Simulation summary

Within r2SCAN, Cr at the bcc-Mo Σ17 (530)[001] symmetric tilt grain boundary (substituting for Mo 2.6 Å from the boundary plane, one solute atom per 0.87 nm²) (remark: this method missed its lab check) is found to have an impurity segregation energy with respect to the substitutional position in bulk Mo (negative = attractive) of -0.18 eV.
Within r2SCAN, interfacial Zr at coincident Mo(110)/TiN(001) (one solute atom per 0.84 nm², matched at 12:10 surface cells, rotated by 26.2°, TiN strained by -1.9% and -4.1%) (remark: not checked against measurements; an idealized interface, with no sites tried inside the TiN) is found to have an energy change on moving the solute from a substitutional site in bulk Mo to the most stable segregation site of -0.81 eV.
manganese segregated at the Mo(110)∥N-terminated wz-AlN(000-1) coincidence interface (substituting on the most open Mo site, one solute atom per 0.84 nm², matched at 6:5 surface cells, rotated by 19.5°, AlN strained by 1.4% and -0.6%) was studied in r2SCAN (remark: not checked against measurements; an idealized interface, with no sites tried inside the AlN), where its impurity segregation energy with respect to the substitutional position in bulk Mo (negative = attractive) equals 0.04 eV.